DFT results

formula	symmetry	functional	density of states within about 0.4 eV of the Fermi level [states/eV per atom]
orthorhombic CdPtRh2O6	Cmmm	SCAN+rVV10	0.612